Computed values

Crystal; Symmetry; Case; Method; Remark; Result
GaAlNi12Fe2; I4/mmm; -; DFT-r2SCAN; doubtful: it includes the strain energy of another functional's geometry; E_mix (ref. FeNi6Ga and FeNi6Al, both P4/mmm) 0.989 meV per atom
Bi3Sr2; C2/m; Sn atom occupying a Bi lattice site (9-fold site), 1 of 15 replaced; HSEsol; -; electronic DOS in a window of about ±0.4 eV centered on the Fermi energy 0.346 states/eV per atom
MoTa3As3P; Cm; (010)-oriented surface, 8.4 Å thin film; DFT-r2SCAN; -; electronic DOS in a window of about ±0.2 eV centered on the Fermi energy 0.486 states/eV per atom
NbAgRb2S4; Fddd; (010)-oriented surface, 6.8 Å thin film; HISS+SOC; -; EA 2.3 eV
Cu2Ag2Pt3; C2/m; -; HISS; -; calculated bandgap 0.0 eV
AlIn2Sb3; P1; Si atom occupying a Sb lattice site (next to 3 Al, 1 In and 2 Sb), 1 of 18 replaced; WC; doubtful: it includes the strain energy of another functional's geometry; substitution energy E_sub 0.6 eV
Pd2Pt5Mg; I4/mmm; -; SevenNet-0 (machine-learned potential); -; lowest q = 0 optical phonon frequency ν_opt (minus sign if imaginary) 59.81 cm⁻¹
Ga3Au4Ba2Sb; P-4m2; As atom occupying a Sb lattice site, 1 of 4 replaced; DFT-r2SCAN; -; electronic DOS in a window of about ±0.4 eV centered on the Fermi energy 0.468 states/eV per atom